PBEsol on r2SCAN+rVV10 geometries run on vacuum-separated ZrO2 (100) slab containing 8 cation planes and constructed from the tetragonal structure (space group P42/nmc), indexing cell 3.6 Å × 3.6 Å × 5.2 Å, NH3 uptake of 1 per 37 Å² per side (remark: not checked against measurements) finished: energy of the uncleaved crystal above the bulk monoclinic phase (space group P21/c) = 78.7 meV per cation
one-shot HSE06 on r2SCAN+rVV10 orbitals and geometries run on vacuum-separated HfO2 (101) slab containing 5 cation planes and constructed from the tetragonal structure (space group P42/nmc), indexing cell 3.6 Å × 3.6 Å × 5.2 Å, HF uptake of 4 per 45 Å² per side (remark: not checked against measurements) finished: energy of the uncleaved crystal above the bulk monoclinic phase (space group P21/c) = 155.5 meV per cation
r2SCAN+rVV10 run on a free-standing (101) film of 8 cation layers cut from polar orthorhombic (Pca21) Hf0.5Zr0.5O2, polar axis c, Hf and Zr in alternate planes, with 3 × (O replaced by NH) on each face per 37 Å² cell (remark: not checked against measurements) finished: energy of the uncleaved crystal above the bulk monoclinic phase (space group P21/c) = 38.7 meV per cation